DFT results

## cubic BAs (space group F-43m)
DFT (r2SCAN) results
density: 5.192 g/cm³
mean distance to the nearest neighbour: 2.073 Å
lattice constant a: 4.787 Å
mean distance from the As site to its 4 nearest neighbours: 2.073 Å
expt.: density 5.22 g/cm³, a = 4.776 Å (zincblende, 298 K)

## ordered K0.5Na0.5BiO3 (space group #146)
DFT (PBE) results
density: 5.754 g/cm³
mean distance to the nearest neighbour: 2.215 Å
lattice constant a: 5.737 Å
lattice constant c: 17.50 Å

## AlTaO4 (space group P-6m2)
PBE+D3(BJ) results
density: 6.674 g/cm³
mean distance to the nearest neighbour: 2.016 Å
lattice constant a: 2.924 Å
lattice constant c: 18.28 Å
mean distance from the O site to its 3 nearest neighbours: 2.017 Å
expt.: AlTaO4 (alumotantite, Pbcn): density 7.47 g/cm³

## ordered Ta0.5Nb0.5PO5 (space group #6)
DFT (r2SCAN) results
density: 4.577 g/cm³
mean distance to the nearest neighbour: 1.692 Å
lattice constant a: 4.937 Å
lattice constant b: 3.269 Å
lattice constant c: 11.25 Å
β of the conventional cell: 97.94 °

## ideal β-cristobalite germania
DFT (LDA) results
density: 2.827 g/cm³
shortest distance from Ge to another atom: 1.709 Å
expt.: GeO2 (tetragonal, P42/mnm): density 6.239 g/cm³ (298 K)

## ordered CuIn0.5Ga0.5O2 (space group #164)
DFT (PBEsol) results
density: 6.384 g/cm³
mean distance to the nearest neighbour: 1.896 Å
lattice constant a: 3.129 Å
lattice constant c: 11.52 Å
mean distance from the Ga site to its 6 nearest neighbours: 2.043 Å

## platinum diarsenide (space group #139)
PBE+D3(BJ) results
density: 10.97 g/cm³
mean distance to the nearest neighbour: 2.709 Å
lattice constant a: 3.032 Å
lattice constant c: 11.36 Å
mean distance from the As site to its 4 nearest neighbours: 2.709 Å
expt.: PtAs2 (sperrylite, Pa-3): density 10.58 g/cm³ (298 K)

## BiAuAsI (space group #160)
PBE+D3(BJ) results
density: 7.528 g/cm³
mean distance to the nearest neighbour: 2.613 Å
lattice constant a: 4.145 Å
lattice constant c: 27.03 Å
mean distance from the I site to its 3 nearest neighbours: 2.849 Å

## rock-salt lanthanum monotelluride
DFT (PBEsol) results
density: 6.800 g/cm³
mean distance to the nearest neighbour: 3.193 Å
lattice constant a: 6.385 Å
mean distance from the Te site to its 6 nearest neighbours: 3.193 Å
expt.: density 6.68 g/cm³ (cubic, theoretical density), a = 6.429 Å (NaCl type)

## TiSeS (space group #156)
r²SCAN+D3(BJ) results
density: 4.235 g/cm³
mean distance to the nearest neighbour: 2.457 Å
lattice constant a: 3.467 Å
lattice constant c: 11.97 Å
mean distance from the Ti site to its 6 nearest neighbours: 2.482 Å

## Al4N3As (space group #156)
DFT (PBEsol) results
density: 3.512 g/cm³
mean distance to the nearest neighbour: 1.960 Å
lattice constant a: 3.050 Å
lattice constant c: 13.20 Å
mean distance from the Al site to its first shell of neighbours: 1.879 Å

## Re2AuNaO8 (space group #82)
DFT (PBEsol) results
density: 7.291 g/cm³
mean distance to the nearest neighbour: 1.865 Å
lattice constant a: 5.390 Å
lattice constant c: 11.29 Å
mean distance from the Na site to its 4 nearest neighbours: 2.454 Å

## tin dioxide (space group #180)
DFT (PBE) results
density: 3.591 g/cm³
mean distance to the nearest neighbour: 1.950 Å
lattice constant a: 6.030 Å
lattice constant c: 6.641 Å
mean distance from the Sn site to its 4 nearest neighbours: 1.950 Å
expt.: SnO2 (P42/mnm): density 7 g/cm³ (288 to 298 K)

## K2TaNbO6 (space group R3m)
DFT (LDA) results
density: 5.990 g/cm³
mean distance to the nearest neighbour: 2.118 Å
lattice constant a: 5.600 Å
lattice constant c: 13.72 Å
mean distance from the K site to its 6 nearest neighbours: 2.787 Å

## NiCo3Fe4 (space group #65)
DFT (PBE) results
density: 8.215 g/cm³
mean distance to the nearest neighbour: 2.465 Å
lattice constant a: 5.679 Å
lattice constant b: 11.30 Å
lattice constant c: 2.890 Å
mean distance from the Ni site to its 14 nearest neighbours: 2.637 Å

## ZrSi2C2Sn (space group #44)
DFT (PBEsol) results
density: 5.202 g/cm³
mean distance to the nearest neighbour: 2.075 Å
lattice constant a: 3.058 Å
lattice constant b: 3.137 Å
lattice constant c: 19.31 Å
mean distance from the Zr site to its 2 nearest neighbours: 2.824 Å

## B20 MnSi (space group P213), +2% uniaxial strain along [110]
DFT (PBE) results
density: 5.872 g/cm³
mean distance to the nearest neighbour: 2.294 Å
shortest distance from Si to its first shell of neighbours: 2.281 Å
longest distance from Si to its first shell of neighbours: 2.855 Å
mean transverse strain: -0.432 %
expt.: unstrained MnSi (cubic, P213): density 5.9 g/cm³

## GaAuCs2I6 (space group #123)
DFT (r2SCAN) results
density: 5.433 g/cm³
mean distance to the nearest neighbour: 3.095 Å
lattice constant a: 5.816 Å
lattice constant c: 11.69 Å
mean distance from the Ga site to its 6 nearest neighbours: 2.854 Å

## Nb2AgNaO6 (space group #146)
DFT (PBEsol) results
density: 5.717 g/cm³
mean distance to the nearest neighbour: 1.996 Å
lattice constant a: 5.493 Å
lattice constant c: 13.76 Å
mean distance from the Ag site to its 6 nearest neighbours: 2.543 Å

## Al3PNSb (space group #156)
DFT (PBE) results
density: 3.526 g/cm³
mean distance to the nearest neighbour: 2.194 Å
lattice constant a: 3.717 Å
lattice constant c: 9.747 Å
mean distance from the N site to its 4 nearest neighbours: 2.107 Å

## InBN2 (space group #156)
DFT (PBE) results
density: 5.941 g/cm³
mean distance to the nearest neighbour: 1.714 Å
lattice constant a: 3.082 Å
lattice constant c: 5.221 Å
mean distance from the B site to its 4 nearest neighbours: 1.759 Å

## GeZnSn2O6 (space group #146)
DFT (PBEsol) results
density: 5.288 g/cm³
mean distance to the nearest neighbour: 1.984 Å
lattice constant a: 5.369 Å
lattice constant c: 17.79 Å
mean distance from the Ge site to its 6 nearest neighbours: 2.624 Å

## GaBAs2 (space group R3m)
DFT (PBE) results
density: 5.123 g/cm³
mean distance to the nearest neighbour: 2.196 Å
lattice constant a: 3.729 Å
lattice constant c: 18.60 Å
mean distance from the As site to its first shell of neighbours: 2.260 Å

## tin carbide (space group #119)
DFT (PBEsol) results
density: 6.602 g/cm³
mean distance to the nearest neighbour: 2.072 Å
lattice constant a: 3.486 Å
lattice constant c: 27.05 Å
mean distance from the Sn site to its first shell of neighbours: 2.155 Å